- tetragonal Mg5S2Te3 [I-4m2, no. 119]: HSE06 formation energy -1.2 eV/atom
- cubic Cs2OsZnC6N6 [Fm-3m, no. 225]: LDA formation energy -0.2 eV/atom